{"compound": "Ir6Al2B(111) surface", "space_group": "Fm-3m, #225", "system": "13.6 Å film", "method": "rMS-RPBEl", "remark": "doubtful: it includes the strain energy of another functional's geometry", "surface energy [J/m2]": 2.4}
{"compound": "Ta3NbV(100) surface", "space_group": "C2/m, #12", "system": "6.6 Å film", "method": "HSE12s", "remark": "doubtful: it includes the strain energy of another functional's geometry", "surface energy [J/m2]": 2.8}
{"compound": "calcium carbonate-IIIb(100) surface", "space_group": "P-1, #2", "system": "8.7 Å film", "method": "r²SCAN", "remark": "doubtful: it includes the strain energy of another functional's geometry", "surface energy [J/m2]": 0.5, "lab value": "CaCO3 (R-3c): surface energy 0.23 J/m² (experimental)"}
{"compound": "LiLuS2(001) surface", "space_group": "I4_1/amd, #141", "system": "8.1 Å film", "method": "r²SCAN", "surface energy [J/m2]": 0.6}
{"compound": "MgRuGa2(010) surface", "space_group": "P2_1/c, #14", "system": "11.1 Å film", "method": "LDA", "remark": "doubtful: it includes the strain energy of another functional's geometry", "surface energy [J/m2]": 1.9}
{"compound": "InAl2Sb3(100) surface", "space_group": "C2, #5", "system": "6.7 Å film", "method": "MS-PBEl", "remark": "doubtful: it includes the strain energy of another functional's geometry", "surface energy [J/m2]": 0.5}
{"compound": "VAlF5", "space_group": "Immm", "system": "(001) surface, 11.3 Å film", "method": "CHGNet 0.3.0 (machine-learned potential)", "surface energy [J/m2]": 0.8}
{"compound": "MnRh6Al5(010) surface", "space_group": "Cmmm, #65", "system": "6.3 Å film", "method": "HSE06", "remark": "doubtful: it includes the strain energy of another functional's geometry", "surface energy [J/m2]": 2.3}
{"compound": "ScZrRuGa", "space_group": "P4mm", "system": "(110) surface, 11.5 Å film", "method": "PBEsol", "surface energy [J/m2]": 1.8}
{"compound": "MgRh3In2(10-10) surface", "space_group": "P-3m1, #164", "system": "3.9 Å film", "method": "r2SCAN+D3(BJ)-ATM", "surface energy [J/m2]": 2.1}
{"compound": "SrCa2Ga2(100) surface", "space_group": "I4/mmm, #139", "system": "7.3 Å film", "method": "PET-MAD-S 1.6 (machine-learned potential)", "surface energy [J/m2]": 0.6}
{"compound": "theta-alumina(100) surface", "system": "11.5 Å film", "method": "PBEsol", "surface energy [J/m2]": 0.8, "lab value": "Al2O3 (phase not stated): mean surface energy 0.9 J/m²"}
{"compound": "IrAl3", "space_group": "P63/mmc", "system": "(0001) surface, 7.7 Å film", "method": "HSE06", "remark": "doubtful: it includes the strain energy of another functional's geometry", "surface energy [J/m2]": 1.6}
{"compound": "Rb2CuTaSe4(010) surface", "space_group": "Fddd, #70", "system": "6.9 Å film", "method": "r2SCAN+SOC", "remark": "doubtful: it includes the strain energy of another functional's geometry", "surface energy [J/m2]": 0.2}
{"compound": "Hf3TaRh2(110) surface", "space_group": "P4/mmm, #123", "system": "9.2 Å film", "method": "optB88-vdW", "remark": "doubtful: it includes the strain energy of another functional's geometry", "surface energy [J/m2]": 2.1}
{"compound": "SrHfSb2(11-20) surface", "space_group": "R-3m, #166", "system": "4.2 Å film", "method": "PBEsol", "surface energy [J/m2]": 0.7}
{"compound": "Ti4CP2N(11-20) surface", "space_group": "P-3m1, #164", "system": "7.8 Å film", "method": "r²SCAN", "surface energy [J/m2]": 2.2}
{"compound": "Zr2AuB2", "space_group": "Cmmm", "system": "(110) surface, 6.1 Å film", "method": "r²SCAN", "surface energy [J/m2]": 2.6}
{"compound": "Ta2AlO6(001) surface", "space_group": "P4_2/mnm, #136", "system": "13.4 Å film", "method": "r²SCAN", "surface energy [J/m2]": 2.0}
{"compound": "Hf2RuAu6(100) surface", "space_group": "C2/m, #12", "system": "12.0 Å film", "method": "HSE06", "remark": "doubtful: it includes the strain energy of another functional's geometry", "surface energy [J/m2]": 1.3}
{"compound": "CoPt2", "space_group": "I41/amd", "system": "(001) surface, 5.7 Å film", "method": "PBEsol+SOC", "remark": "doubtful: it includes the strain energy of another functional's geometry", "surface energy [J/m2]": 2.7}
{"compound": "YNbAsO", "space_group": "P4/nmm", "system": "(100) surface, 7.9 Å film", "method": "PBEsol", "surface energy [J/m2]": 1.7}
{"compound": "RbHS (rubidium hydrosulfide)", "space_group": "R3m, #160", "system": "(11-20) face, 7.7 Å film", "method": "r2SCAN+D3(BJ)", "surface energy [J/m2]": 0.3}
{"compound": "KCdSbCl6(11-20) surface", "space_group": "P312, #149", "system": "10.3 Å film", "method": "r²SCAN", "surface energy [J/m2]": 0.2}